Calculated properties

Within r2SCAN ΔSCF on r2SCAN+rVV10 geometries, an O atom (bonded to C, and to Hf of the surface; O-C 1.19 Å, O-surface Hf 2.32 Å) of intact adsorbed CoCp(CO)2 on bare monoclinic HfO2(-111) (coverage 0.76 per nm²) (remark: its lab check passed, but had no case like this) is found to have a core-level O 1s binding energy (from the vacuum level of the adsorbate-free surface, calibrated to one measured line) of 538.19 eV, a core-level O 1s binding-energy shift (relative to the substrate's own line) of 2.71 eV, an initial-state part of the O 1s shift (relative to the substrate's own line) of 2.17 eV and a final-state (screening) part of the O 1s shift (relative to the substrate's own line) of 0.54 eV.

A surface O atom (bonded to 2 Si, and to Al of the adsorbate; 0.6 Å below the adsorbate-free surface's top heavy atom) beside intact adsorbed AlCl3 on amorphous SiO2 with 4.1 F per nm² (coverage 0.69 per nm²) was studied in HSE06 ΔSCF on r2SCAN+rVV10 geometries (remark: its lab check passed, but had no case like this; one small patch, and a learned potential made the glass; the surface is metastable, as it has a lower form), where its core-level O 1s binding energy (from the vacuum level of the adsorbate-free surface, calibrated to one measured line) equals 539.97 eV and its core-level O 1s binding-energy shift (relative to the substrate's own line) equals 1.17 eV.

An O atom (in C4H10O2P; bonded to H and P, and to W of the surface) of reacted BuPO3H2 (split into C4H10O2P (on W) and OH (on W)) on pristine tungsten (110) substrate (0.67 nm⁻² coverage) was studied in r2SCAN ΔSCF on r2SCAN+rVV10 geometries (remark: its lab check passed, but had no case like this; other products may be lower), where its core-level O 1s binding energy (from the Fermi level, calibrated to one measured line) equals 533.05 eV.

Within r2SCAN ΔSCF on r2SCAN+rVV10 geometries, a surface O atom (bonded to H and 2 Al, and to Co of the adsorbate; donating 2 H bonds to O; level with the adsorbate-free surface's top heavy atom) beside the adsorbed product of the step O-H* + CoCp(CO)2 → O-Co(CO)2* + CpH on hydroxyl-terminated α-Al2O3(0001) at a bridging OH coverage of 15.3 nm⁻² (0.73 nm⁻² coverage) (remark: its lab check passed, but had no case like this; the product may have lower forms) is found to have a core-level O 1s binding energy (from the vacuum level of the adsorbate-free surface, calibrated to one measured line) of 536.32 eV, a core-level O 1s binding-energy shift (relative to the substrate's own line) of 2.08 eV, an initial-state part of the O 1s shift (relative to the substrate's own line) of 1.76 eV and a final-state (screening) part of the O 1s shift (relative to the substrate's own line) of 0.32 eV.

Within HSE06 ΔSCF on r2SCAN+rVV10 geometries, a surface O atom (bonded to Ti, and to Ti of the adsorbate; 0.4 Å above the adsorbate-free surface's top heavy atom) beside the adsorbed product of the step O-H* + TiCl4 → O-TiCl3* + HCl on surface-hydroxylated anatase TiO2(001) (4.7 OH_t/nm²) (0.78 nm⁻² coverage) (remark: its lab check passed, but had no case like this; the real surface's full reconstruction is left out; the product may have lower forms) is found to have a core-level O 1s binding energy (from the vacuum level of the adsorbate-free surface, calibrated to one measured line) of 535.72 eV and a core-level O 1s binding-energy shift (relative to the substrate's own line) of -0.03 eV.

Within HSE06 ΔSCF on r2SCAN+rVV10 geometries, a surface O atom (bonded to H and Zr, and to Sn of the adsorbate; accepting an H bond from O; 0.4 Å above the adsorbate-free surface's top heavy atom) beside intact adsorbed Sn(NMe2)4 on hydroxyl-covered monoclinic ZrO2(-111) with a bridging OH density of 4.5 × 10¹⁴ cm⁻² (0.75 nm⁻² coverage) (remark: its lab check passed, but had no case like this; a bond of the surface opens) is found to have a core-level O 1s binding energy (from the vacuum level of the adsorbate-free surface, calibrated to one measured line) of 536.07 eV and a core-level O 1s binding-energy shift (relative to the substrate's own line) of 1.43 eV.

Within r2SCAN ΔSCF on r2SCAN+rVV10 geometries, an O atom (bonded to H and C, and to Ru of the surface) of intact adsorbed tBuOH on bare Ru(0001) (coverage 0.99 per nm²) (remark: its lab check passed, but had no case like this) is found to have a core-level O 1s binding energy (from the Fermi level, calibrated to one measured line) of 532.75 eV.

A surface O atom (bonded to H and 3 Mg, and to Zn of the adsorbate; donating an H bond to O; 0.2 Å above the adsorbate-free surface's top heavy atom) beside intact adsorbed ZnEt2 on hydroxylated MgO(111) (13.1 bridging OH/nm²) (1.09 nm⁻² coverage) was studied in HSE06 ΔSCF on r2SCAN+rVV10 geometries (remark: its lab check passed, but had no case like this), where its core-level O 1s binding energy (from the vacuum level of the adsorbate-free surface, calibrated to one measured line) equals 534.17 eV and its core-level O 1s binding-energy shift (relative to the substrate's own line) equals 2.08 eV.

A surface O atom (bonded to H and Ga, and to W of the adsorbate; donating an H bond to O; 1.4 Å below the adsorbate-free surface's top heavy atom) beside the adsorbed product of the step O-W(NtBu)2(NMe2)* + H2O → O-W(NtBu)2(OH)* + HNMe2 (earlier: W(NtBu)2(NMe2)2 binds at O-H and loses NMe2 as HNMe2) on a-InGaZnO4 with OH coverage of 6.9 nm⁻² (0.86 nm⁻² coverage) was studied in PBEsol ΔSCF on r2SCAN+rVV10 geometries (remark: its lab check passed, but had no case like this; one small patch, and a learned potential made the glass; the surface is metastable, as it has a lower form; the product may have lower forms), where its core-level O 1s binding energy (from the vacuum level of the adsorbate-free surface, calibrated to one measured line) equals 535.81 eV and its core-level O 1s binding-energy shift (relative to the substrate's own line) equals 1.17 eV.

A surface O atom (bonded to 2 H and Zn; donating 2 H bonds to O; 0.7 Å above the adsorbate-free surface's top heavy atom) beside intact adsorbed Mo(CO)6 on hydroxylated wurtzite ZnO(0001), with 5.6 bridging OH per nm² (coverage 0.92 per nm²) was studied in r2SCAN ΔSCF on r2SCAN+rVV10 geometries (remark: its lab check passed, but had no case like this; the slab has an unscreened polarization field; the slab's own field lowers the top's lines by roughly 0.2 eV against the substrate's; a bond of the surface opens), where its core-level O 1s binding energy (from the vacuum level of the adsorbate-free surface, calibrated to one measured line) equals 536.06 eV, its core-level O 1s binding-energy shift (relative to the substrate's own line) equals 2.78 eV and its initial-state part of the O 1s shift (relative to the substrate's own line) equals 0.94 eV.